Within transition-state theory on HSE06-D3(BJ)//r²SCAN+rVV10, MoOCl4 adsorbed on a full inhibitor layer of butylphosphonic acid (bound by BuPO3H2 + OH* → PC4H10O3* + H2O; 5.4 per nm²) on amorphous Al2O3 with 7.2 OH/nm² (1.11 nm² cell, gas at 10 Pa) (remark: not checked against measurements; one patch of a glass that a learned potential made; the reference layer relaxed to a lower form; the slab has a lower form; with estimated vibrations) is found to have a common logarithm of the fraction of sites occupied by the intact molecule at equilibrium at 400 °C, disregarding reactions of -9.2.